Calculated properties

HfTiO4 (space group Cm) / MACE-MPA-0 (machine-learned potential) / total energy with respect to the C2/m configuration with 25% unlike-atom pairs: -6.812 meV/atom